Computed values

1. CH<sub>3</sub>CH(CH<sub>3</sub>)OH* dissociation to CH<sub>3</sub>CH(CH<sub>2</sub>)OH* + H* on CH<sub>2</sub>CHCH<sub>2</sub>/Ir(111) with 2.9 CH<sub>2</sub>CHCH<sub>2</sub> species/nm², cell cross-section 1.03 nm^2: optB88-vdW//rev-vdW-DF2 (remark: the same calculation in rev-vdW-DF2 missed its lab check on clean surfaces' barriers; the layer rearranges into a higher form than its reference, and a lower one may exist) activation energy from the adsorbed reactant 0.99 eV, transition-state destabilization relative to the clean surface, both energies referenced to the gas (positive = less stable) 0.52 eV
2. the reaction CNH2* → CNH* + H* on Co/Si-terminated CoSi2(110): r2SCAN+rVV10//rev-vdW-DF2 (remark: the same calculation in rev-vdW-DF2 missed its lab check) activation energy from the adsorbed reactant 1.03 eV
3. Co(CO)<sub>3</sub>(NO)* → Co(CO)<sub>2</sub>(NO)* + CO* on Co/Si-terminated CoSi(100) with 13.7 Si/nm² preadsorbed, cell cross-section 1.17 nm^2: RPBE//rev-vdW-DF2 (remark: an adsorbed state may be short-lived) activation energy from the adsorbed reactant 0.46 eV
4. the reaction SiH3* → SiH2* + H* on Si/Ti-terminated C54-TiSi2(131) (axes a < b < c): RPBE//rev-vdW-DF2 activation energy from the adsorbed reactant 0.41 eV
5. CHCHNH<sub>2</sub>(a) → CHCHNH(a) + H(a) on the Al-terminated (100) face of NiAl: optB88-vdW//rev-vdW-DF2 (remark: the same calculation in rev-vdW-DF2 missed its lab check) activation energy from the adsorbed reactant 1.22 eV
6. dissociation of adsorbed Ni(PF<sub>3</sub>)<sub>2</sub> into adsorbed Ni(PF<sub>3</sub>) and PF<sub>3</sub> on the Al-terminated Ni<sub>2</sub>Al<sub>3</sub>(10-11) surface: r2SCAN+rVV10//rev-vdW-DF2 (remark: the same calculation in rev-vdW-DF2 missed its lab check) activation energy from the adsorbed reactant 1.28 eV
7. Mo(C<sub>6</sub>H<sub>6</sub>)<sub>2</sub>* → Mo(C<sub>6</sub>H<sub>6</sub>)* + C<sub>6</sub>H<sub>6</sub>* on silicon-terminated tetragonal MoSi<sub>2</sub>(112) with 6.1 preadsorbed Cl/nm², cell cross-section 1.65 nm^2: optB88-vdW//rev-vdW-DF2 (remark: the same calculation in rev-vdW-DF2 missed its lab check on clean surfaces' barriers; the surface itself rearranges; includes a transfer of charge that depends on the cell, and is probably overstated; the barrier may be too high, as the path starts above the reactants' lowest state; the layer rearranges into a higher form than its reference, and a lower one may exist; the search may have missed a lower arrangement of the layer; may include a further rebuilding of the surface; only an estimate, as no saddle converged) activation energy from the adsorbed reactant 2.55 eV
8. loss of the acetylacetonate ligand from Al(acac)(CH<sub>3</sub>)* giving Al(CH<sub>3</sub>)* + acac* on Rh(100), acac: acetylacetonate: RPBE//rev-vdW-DF2 activation energy from the adsorbed reactant 0.99 eV
9. the reaction Ni(tmeda)* → Ni* + tmeda* on Ni/Si-terminated NiSi(010) (axes b < a < c), tmeda: tetramethylethylenediamine: optB88-vdW//rev-vdW-DF2 (remark: the same calculation in rev-vdW-DF2 missed its lab check) activation energy from the adsorbed reactant 0.65 eV
10. the reaction AlBr2Cl* → AlBr2* + Cl* on Al-terminated D023-ZrAl3(110): r2SCAN+rVV10//rev-vdW-DF2 (remark: the same calculation in rev-vdW-DF2 missed its lab check) activation energy from the adsorbed reactant 0.11 eV, transition-state energy referenced to the vapour-phase reactant -2.28 eV
11. the reaction Cu(cod)* → Cu(cyclo[CH2CH2CHCHCH2CHCHCH])* + H* on Al/Cu-terminated η2-CuAl(001) (axes b < c < a), cod: 1,5-cyclooctadiene: rev-vdW-DF2 (remark: this method missed its lab check; the barrier may be too low, as DFT didn't follow the whole path) activation energy from the adsorbed reactant 1.10 eV
12. RuCl₂(CO)₃(ads) → RuCl₂(CO)₂(ads) + CO(ads) on the Al-terminated (100) surface of RuAl at a CH₃CH(CH₂)CH₃ precoverage of 1.9 nm⁻², 1.07 nm² cell: r2SCAN+rVV10//rev-vdW-DF2 (remark: the same calculation in rev-vdW-DF2 missed its lab check on clean surfaces' barriers; it may split as it lands) activation energy from the adsorbed reactant 0.72 eV